compound	space group	case	functional	result
LiCu$_{3}$ intermetallic	P6$_{3}$/mmc	(10$\bar{1}$0) facet	PBEsol	surface energy per unit area 1.4 J m-2
Mo$_{3}$HfK$_{2}$Se$_{6}$S$_{2}$	P$\bar{6}$m2	-	r2SCAN+rVV10	average volume per atom 24 A^3/atom
Li$_{15}$CuNi$_{4}$P$_{8}$O$_{32}$	P1	gap: HSE06, wavelength: 589, thickness: 500	an independent-particle absorption spectrum (r2SCAN+U, shifted to HSE06's gap)	computed absorption onset relative to the band gap 0.01 eV; RI at 589 nm 1.62; double refraction for 589 nm light 0.033
Ti3Ge2N2	P-3m1	(10-12) surface	r2SCAN	surface energy per unit area 1.0 J m-2